Simulation summary

Formula & System & Method & Remark & Result \\
\hline
CH4 adsorbed on the Si-terminated C54 TiSi2(111) surface & - & detailed balance with unit sticking on r²SCAN+rVV10//rev-vdW-DF2 & the same calculation in rev-vdW-DF2 missed its lab check on binding energies & base-10 logarithm of the desorption rate constant in s⁻¹ at 200 °C 11.3; base-10 logarithm of the desorption rate constant in s⁻¹ at 300 °C 11.4; base-10 logarithm of the desorption rate constant in s⁻¹ at 400 °C 11.4 \\
alpha-aluminum oxide & P_Al defect, charge +1, spin 1/2, about C3 symmetry, nucleus: O with 4 Al at 1.85 to 2.00 Å, 4.15 Å from the atom with the most spin, mean of 3 alike & PBEsol on HSE06 geometries & this charge is never the stable one & isotropic hyperfine interaction with the oxygen-17 nucleus -5.05 MHz; anisotropic part b of the ¹⁷O hyperfine interaction (A∥ = a_iso + 2b) -0.63 MHz; electric quadrupole interaction constant eQV_zz/h of O-17 2.44 MHz; Voronoi spin population of the atom 0.004 electrons \\